First-principles data

Within LDA, a 5-layer stack of WSe2 in AbA BcB CbC BaB AcA stacking (sites labeled bottom to top, uppercase for anions and lowercase for cations) (remark: not checked against measurements) is found to have a lattice constant (fixed at the lone layer's) of 3.252 Å, an electrostatic potential step (vacuum above minus below) of -198.4 mV and an out-of-plane 2D polarization (positive upward) of -1.757 pC/m. a bilayer of WSSe (S-W-Se from the bottom) on MoSSe (S-Mo-Se from the bottom) sliding from AbA BaB to AbA CbC stacking (bottom-up stacking notation, uppercase anions, strained into a commensurate 1×1 cell) was studied in optB86b-vdW (remark: not checked against measurements), where its lattice constant equals 3.229 Å, its change in the electrostatic potential step (vacuum above minus below) equals -17.1 mV and its switchable 2D polarization (half the magnitude of the change in the vertical dipole per area) equals 0.076 pC/m. Within rev-vdW-DF2, 4-layer MoSe$_{2}$ with AbA BcB CaC BcB stacking (sites labeled bottom to top, uppercase for anions and lowercase for cations) (remark: not checked against measurements) is found to have a lattice constant (fixed at the lone layer's) of 3.294 Å, an interlayer binding energy (per interface) of 22.61 meV/Å², an electrostatic potential step (vacuum above minus below) of -55.1 mV and an out-of-plane 2D polarization (positive upward) of -0.488 pC/m. trilayer MoSe$_{2}$–WSe$_{2}$–WSe$_{2}$ stacked AbA–CaC–AbA from the bottom up (bottom-up stacking notation, uppercase anions, strained into a commensurate 1×1 cell) was studied in r2SCAN+rVV10 (remark: not checked against measurements), where its lattice constant equals 3.303 Å, its biaxial strain of the MoSe2 layer equals 0.02 %, its biaxial strain of the WSe2 layer equals -0.01 %, its interlayer binding energy (per interface) equals 21.60 meV/Å², its electrostatic potential step (vacuum above minus below) equals 36.1 mV and its out-of-plane 2D polarization (positive upward) equals 0.320 pC/m. Within LDA, an antiparallel (AP) bilayer with SnSe$_{2}$ above ZrSe$_{2}$ in the sliding transition from initial AbC AcB to final AbC BaC stacking (bottom-up stacking notation, uppercase anions, strained into a commensurate 1×1 cell) (remark: not checked against measurements) is found to have a lattice constant of 3.740 Å, a change in the electrostatic potential step (vacuum above minus below) of -172.6 mV, a switchable 2D polarization (half the magnitude of the change in the vertical dipole per area) of 0.764 pC/m, a sliding barrier (out of AbC AcB stacking) of 29.16 meV per unit cell, a sliding barrier per area (out of AbC AcB stacking) of 2.406 meV/Å² and a sliding barrier (out of AbC BaC stacking) of 4.80 meV per unit cell. Within r2SCAN+rVV10, an antiparallel bilayer of PtS2 sliding from AbC AcB to AbC BaC stacking (at -4% biaxial strain, sites lettered from the bottom, anions in capitals) (remark: not checked against measurements) is found to have a lattice constant (fixed at the lone layer's with this strain) of 3.386 Å, a change in the electrostatic potential step (vacuum above minus below) of -155.2 mV, a switchable 2D polarization (half the magnitude of the change in the vertical dipole per area) of 0.687 pC/m, an interlayer binding energy of 19.26 meV/Å², a sliding barrier of 16.27 meV per unit cell and a sliding barrier per area of 1.639 meV/Å². an antiparallel bilayer of H-MoTe2 sliding from AbA BaB to AbA CbC stacking (sites lettered from the bottom, anions in capitals) was studied in r2SCAN+rVV10, where its lattice constant (fixed at the lone layer's) equals 3.536 Å. Within rev-vdW-DF2, the AbA-CaC-AbA polytype of 3-layer WS$_{2}$ (sites labeled bottom to top, uppercase for anions and lowercase for cations) (remark: not checked against measurements) is found to have a lattice constant (fixed at the lone layer's) of 3.170 Å, an interlayer binding energy (per interface) of 22.43 meV/Å², an electrostatic potential step (vacuum above minus below) of 0.0 mV and an out-of-plane 2D polarization (positive upward) of 0.000 pC/m. a 3-layer stack of BN in Ab Bc Cb stacking (sites labeled bottom to top, uppercase for anions and lowercase for cations) was studied in r2SCAN+rVV10, where its lattice constant (fixed at the lone layer's) equals 2.498 Å. a stack of α-In2Se3-type In2S3 (fourfold side down), α-In2Se3-type In2S3 (fourfold side down) and α-In2Se3-type In2S3 (fourfold side up) (bottom to top) in AbBcA BcCaB CbAaC stacking (sites labeled bottom to top, uppercase for anions and lowercase for cations) was studied in r2SCAN+rVV10 (remark: not checked against measurements), where its lattice constant (fixed at the lone layer's) equals 3.868 Å and its magnitude of the electrostatic potential step across a lone α-In2Se3-type In2S3 layer on this lattice equals 1.64 V. Within r2SCAN+rVV10, a single layer of Ga$_{2}$Se$_{3}$ adopting an α-In$_{2}$Se$_{3}$-type lattice (ε$_{xx}$ = ε$_{yy}$ = -1%, geometry optimized from a polar structure, bottom metal CN = 4, top metal CN = 6) (remark: not checked against measurements) is found to have a lattice constant of 3.738 Å, a thickness between its outer atomic planes of 6.32 Å, a height of the middle anion above the metals' mean of 0.357 Å, an out-of-plane 2D polarization (positive upward) of -11.62 pC/m, an electrostatic potential step (vacuum above minus below) of -1.313 V and a mean in-plane 2D stress (positive if tensile) of -1.47 N/m. Within LDA, a stack of MoS2, MoS2 and WS2 (bottom to top) in AbA CaC BcB stacking (sites lettered from the bottom, anions in capitals, strained to a common lattice) (remark: not checked against measurements) is found to have a lattice constant of 3.124 Å, an electrostatic potential step (vacuum above minus below) of 207.3 mV and an out-of-plane 2D polarization (positive upward) of 1.835 pC/m. a 3-layer stack of GaSe in AbbA BaaB AbbA stacking (sites labeled bottom to top, uppercase for anions and lowercase for cations) was studied in LDA (remark: not checked against measurements), where its lattice constant (fixed at the lone layer's) equals 3.706 Å, its electrostatic potential step (vacuum above minus below) equals 0.0 mV and its out-of-plane 2D polarization (positive upward) equals 0.000 pC/m. AP-stacked bilayer HfSe$_{2}$ along the sliding path from AbC AcB to AbC BaC (under +4% biaxial strain, stacking listed bottom to top, anions in uppercase) was studied in r2SCAN+rVV10 (remark: not checked against measurements), where its lattice constant (fixed at the lone layer's with this strain) equals 3.898 Å, its change in the electrostatic potential step (vacuum above minus below) equals -61.7 mV, its switchable 2D polarization (half the magnitude of the change in the vertical dipole per area) equals 0.273 pC/m, its interlayer binding energy equals 15.11 meV/Å², its sliding barrier equals 14.06 meV per unit cell and its sliding barrier per area equals 1.068 meV/Å². AP-stacked bilayer HfS$_{2}$ along the sliding path from AbC AcB to AbC BaC (under +2% biaxial strain, stacking listed bottom to top, anions in uppercase) was studied in rev-vdW-DF2 (remark: not checked against measurements), where its lattice constant (fixed at the lone layer's with this strain) equals 3.689 Å, its change in the electrostatic potential step (vacuum above minus below) equals -52.3 mV, its switchable 2D polarization (half the magnitude of the change in the vertical dipole per area) equals 0.231 pC/m, its 2D elastic constant C11 of one layer equals 74.4 N/m and its 2D elastic constant C12 of one layer equals 10.0 N/m. a bilayer of GaSe-type In2SSe (Se-In-In-S from the bottom) on InSe sliding from AbbA BaaB to AbbA CbbC stacking (bottom-up stacking notation, uppercase anions, strained into a commensurate 1×1 cell) was studied in optB86b-vdW (remark: not checked against measurements), where its lattice constant equals 3.982 Å, its change in the electrostatic potential step (vacuum above minus below) equals -0.4 mV and its switchable 2D polarization (half the magnitude of the change in the vertical dipole per area) equals 0.002 pC/m. Within rev-vdW-DF2, a stack of α-In2Se3 (fourfold side down), α-In2Se3 (fourfold side down) and α-In2Se3 (fourfold side up) (bottom to top) in AbBcA CaAbC BaCcB stacking (sites labeled bottom to top, uppercase for anions and lowercase for cations) (remark: not checked against measurements) is found to have a lattice constant (fixed at the lone layer's) of 4.057 Å. Within optB86b-vdW, a 3-layer stack of GaS in AbbA BccB CbbC stacking (sites labeled bottom to top, uppercase for anions and lowercase for cations) (remark: not checked against measurements) is found to have a lattice constant (fixed at the lone layer's) of 3.592 Å, an interlayer binding energy (per interface) of 19.17 meV/Å², an electrostatic potential step (vacuum above minus below) of -15.7 mV and an out-of-plane 2D polarization (positive upward) of -0.139 pC/m. an antiparallel bilayer of ZrS2 on H-MoTe2 sliding from AbA BaC to AbA CbA stacking (sites lettered from the bottom, anions in capitals, strained to a common lattice) was studied in rev-vdW-DF2 (remark: not checked against measurements), where its lattice constant equals 3.585 Å. a bilayer of WSSe (Se-W-S from the bottom) on WSSe (S-W-Se from the bottom) sliding from AbA BaB to AbA CbC stacking (sites labeled bottom to top, uppercase for anions and lowercase for cations) was studied in LDA (remark: not checked against measurements), where its lattice constant (fixed at the lone layer's) equals 3.191 Å, its sliding barrier (out of AbA BaB stacking) equals 42.33 meV per unit cell, its sliding barrier per area (out of AbA BaB stacking) equals 4.801 meV/Å², its sliding barrier (out of AbA CbC stacking) equals 0.58 meV per unit cell and its peak interlayer shear stress (out of AbA BaB stacking) equals 914 MPa. Within rev-vdW-DF2, a parallel-oriented vdW heterobilayer of HfS$_{2}$ on GaS whose stacking order changes from AbbA BcA to AbbA CaB by in-plane translation (bottom-up stacking notation, uppercase anions, strained into a commensurate 1×1 cell) (remark: not checked against measurements) is found to have a lattice constant of 3.608 Å, a change in the electrostatic potential step (vacuum above minus below) of 67.3 mV and a switchable 2D polarization (half the magnitude of the change in the vertical dipole per area) of 0.298 pC/m. a bilayer of MoSSe (Se-Mo-S from the bottom) on WSe2 sliding from AbA BaB to AbA CbC stacking (sites lettered from the bottom, anions in capitals, strained to a common lattice) was studied in rev-vdW-DF2 (remark: not checked against measurements), where its lattice constant equals 3.263 Å, its change in the electrostatic potential step (vacuum above minus below) equals 10.2 mV and its switchable 2D polarization (half the magnitude of the change in the vertical dipole per area) equals 0.045 pC/m. Within r2SCAN+rVV10, AP-stacked bilayer PtSe$_{2}$ along the sliding path from AbC AcB to AbC BaC (under -4% biaxial strain, stacking listed bottom to top, anions in uppercase) (remark: not checked against measurements) is found to have a lattice constant (fixed at the lone layer's with this strain) of 3.540 Å, a change in the electrostatic potential step (vacuum above minus below) of -128.1 mV, a switchable 2D polarization (half the magnitude of the change in the vertical dipole per area) of 0.567 pC/m, an interlayer binding energy of 19.51 meV/Å², a sliding barrier of 17.54 meV per unit cell and a sliding barrier per area of 1.616 meV/Å². Within r2SCAN+rVV10, a 5-layer stack of MoS2 in AbA CaC AcA CaC AcA stacking (sites labeled bottom to top, uppercase for anions and lowercase for cations) is found to have a lattice constant (fixed at the lone layer's) of 3.171 Å. Within rev-vdW-DF2, a bilayer of MoSSe (Se-Mo-S from the bottom) on MoSe2 sliding from AbA BcB to AbA CaC stacking (bottom-up stacking notation, uppercase anions, strained into a commensurate 1×1 cell) (remark: not checked against measurements) is found to have a lattice constant of 3.259 Å, a change in the electrostatic potential step (vacuum above minus below) of 94.7 mV and a switchable 2D polarization (half the magnitude of the change in the vertical dipole per area) of 0.419 pC/m. Within rev-vdW-DF2, a bilayer of H-MoSTe (Te-Mo-S from the bottom) on MoSe2 sliding from AbA BaB to AbA CbC stacking (bottom-up stacking notation, uppercase anions, strained into a commensurate 1×1 cell) (remark: not checked against measurements) is found to have a lattice constant of 3.317 Å, a change in the electrostatic potential step (vacuum above minus below) of 24.8 mV and a switchable 2D polarization (half the magnitude of the change in the vertical dipole per area) of 0.110 pC/m. Within r2SCAN+rVV10, an antiparallel bilayer of SnSe2 on GaSe sliding from AbbA BaC to AbbA CbA stacking (sites lettered from the bottom, anions in capitals, strained to a common lattice) (remark: not checked against measurements) is found to have a lattice constant of 3.780 Å, a biaxial strain of the GaSe layer of 0.79 %, a biaxial strain of the SnSe2 layer of -0.92 %, a change in the electrostatic potential step (vacuum above minus below) of 13.6 mV, a switchable 2D polarization (half the magnitude of the change in the vertical dipole per area) of 0.060 pC/m and an interlayer binding energy (in AbbA CbA stacking) of 15.44 meV/Å². AP-stacked bilayer ZrSe$_{2}$ along the sliding path from AbC AcB to AbC BaC (compressed along the stacking direction at 1 GPa, stacking written bottom first, anions in caps) was studied in optB86b-vdW (remark: not checked against measurements), where its lattice constant (fixed at the lone layer's) equals 3.763 Å, its change in the electrostatic potential step (vacuum above minus below) equals -197.1 mV, its switchable 2D polarization (half the magnitude of the change in the vertical dipole per area) equals 0.872 pC/m, its 2D elastic constant C11 of one layer equals 67.9 N/m and its 2D elastic constant C12 of one layer equals 13.0 N/m. a 3-layer stack of MoSi2N4 in AbBcBbA CaAbAaC AbBcBbA stacking (sites labeled bottom to top, uppercase for anions and lowercase for cations) was studied in optB86b-vdW (remark: not checked against measurements), where its lattice constant (fixed at the lone layer's) equals 2.903 Å, its interlayer binding energy (per interface) equals 26.86 meV/Å², its electrostatic potential step (vacuum above minus below) equals 0.0 mV and its out-of-plane 2D polarization (positive upward) equals 0.000 pC/m. a 4-layer stack of InSe in AbbA CaaC AbbA BaaB stacking (sites labeled bottom to top, uppercase for anions and lowercase for cations) was studied in LDA (remark: not checked against measurements), where its lattice constant (fixed at the lone layer's) equals 3.951 Å, its electrostatic potential step (vacuum above minus below) equals -1.6 mV and its out-of-plane 2D polarization (positive upward) equals -0.014 pC/m. an antiparallel bilayer of SnS2 sliding from AbC AcB to AbC BaC stacking (at +2% biaxial strain, sites lettered from the bottom, anions in capitals) was studied in optB86b-vdW (remark: not checked against measurements), where its lattice constant (fixed at the lone layer's with this strain) equals 3.743 Å, its change in the electrostatic potential step (vacuum above minus below) equals -50.2 mV, its switchable 2D polarization (half the magnitude of the change in the vertical dipole per area) equals 0.222 pC/m, its 2D elastic constant C11 of one layer equals 62.4 N/m and its 2D elastic constant C12 of one layer equals 13.7 N/m.